| Formula | Symmetry | System | Method | Remark | Result |
|---|---|---|---|---|---|
| monoclinic americium iodide AmI<sub>2</sub> | P2<sub>1</sub>/c | - | r2SCAN+rVV10 | without LO-TO splitting | top zone-centre optical mode 117 cm^-1 |
| orthorhombic Ge1 O1 S1 Sr1 | Pbcm | absolute temperature 300 K | DFT (r2SCAN) | - | frequency at 50% cumulative lattice thermal conductivity 49 cm^-1; frequency at 90% cumulative lattice thermal conductivity 119 cm^-1 |
| Y4O4S3 | Amm2 | - | DFT (r2SCAN) | - | ⟨ħω_LO⟩ 47 meV |
| NdZnSbO | P4/nmm | - | r2SCAN+SOC | The undoped crystal's own electrons and holes change the coefficient by 10 μV/K or more up to 10¹⁸ per cm³ at 300 K, up to 10¹⁹ at 600 K and up to 10²⁰ at 900 K, and the second set's often at heavier doping and lower temperature too. Those values, of which some even have their sign reversed, hang on the gap, and on giving electrons and holes the same relaxation time. r2SCAN usually makes a gap too narrow. In the DFT code and without spin-orbit coupling, HSE06 gives these bands a gap of 0.83 eV | Seebeck coefficient S<sub>a</sub> of the undoped material at 300 K -147 μV/K; Seebeck coefficient S<sub>a</sub> of the undoped material at 600 K -92 μV/K; Seebeck coefficient S<sub>a</sub> of the undoped material at 900 K -51 μV/K; Seebeck tensor component S<sub>cc</sub> at 300 K without doping -34 μV/K; Seebeck tensor component S<sub>cc</sub> at 600 K without doping 25 μV/K; Seebeck tensor component S<sub>cc</sub> at 900 K without doping 26 μV/K |
| rhombohedral magnesium indium selenide Mg<sub>3</sub>In<sub>2</sub>Se<sub>6</sub> | R3 | - | r2SCAN+rVV10 and r2SCAN | - | wavenumber of the most intense Raman band 117 cm^-1; Raman peak area percent (strongest line) 50; scattering efficiency per unit path length and solid angle of the strongest Raman peak 1900 ×10⁻⁹ per cm per sr; total Raman scattering efficiency 3900 ×10⁻⁹ per cm per sr; average high-frequency dielectric constant ε<sub>∞</sub> 5.33 |
| Ca(OH)<sub>2</sub>-II | - | - | DFT (r2SCAN) | - | mean Ca on-site force constant 138 N/m; mean O on-site force constant 334 N/m; mean H on-site force constant 268 N/m |
| PdSO4 | C2/c | - | DFT (r2SCAN) | - | wavenumber of the most intense Raman band 354 cm^-1; Raman peak area percent (strongest line) 32; scattering efficiency per unit path length and solid angle of the strongest Raman peak 1800 ×10⁻⁹ per cm per sr; total Raman scattering efficiency 5500 ×10⁻⁹ per cm per sr; average high-frequency dielectric constant ε<sub>∞</sub> 3.86 |
| BiAl2S4 | P4/nnc, no. 126 | - | DFT (r2SCAN) | - | rms atomic displacement of bismuth per Cartesian direction at 0 K 0.037 Å; rms atomic displacement of aluminum per Cartesian direction at 0 K 0.054 Å; rms atomic displacement of sulfur per Cartesian direction at 0 K 0.054 Å |
| luzonite-type In<sub>0.75</sub>Ga<sub>0.25</sub>As | P-43m | hole transport | HSE06+SOC | - | 600 K Seebeck coefficient when doped to 1e+18 carriers per cubic centimeter 523 μV/K; 600 K Seebeck coefficient when doped to 1e+19 carriers per cubic centimeter 359 μV/K; 600 K Seebeck coefficient when doped to 1e+20 carriers per cubic centimeter 182 μV/K; 600 K Seebeck coefficient when doped to 1e+21 carriers per cubic centimeter 74 μV/K |
| orthorhombic O1 S1 Y1 | Cmce | absolute temperature 600 K | DFT (r2SCAN) | - | median mean free path of heat carriers 4.2 nm; median phonon group velocity (heat-carrying modes) 3.4 km s⁻¹; median heat-carrier lifetime 1.4 ps |
| triclinic Ag2 Ba1 S3 Se1 V1 | P1 | - | DFT (r2SCAN) | - | average Ag vibrational frequency ω<sub>av</sub> 73 cm^-1; average Ba vibrational frequency ω<sub>av</sub> 74 cm^-1; average V vibrational frequency ω<sub>av</sub> 252 cm^-1; average Se vibrational frequency ω<sub>av</sub> 128 cm^-1; average S vibrational frequency ω<sub>av</sub> 213 cm^-1 |
| RbLiS | P4/nmm | - | DFT (r2SCAN) | - | rms atomic displacement of rubidium per Cartesian direction at 0 K 0.052 Å; rms atomic displacement of lithium per Cartesian direction at 0 K 0.092 Å; rms atomic displacement of sulfur per Cartesian direction at 0 K 0.058 Å |